Simulation summary

Crystal, Space group, System, Method, Harmonic average of the effective mass of holes over crystal directions [m₀]
TiSi3O8, P-4m2, on the lattice of GeSi3O8, DFT (PBEsol), 1.552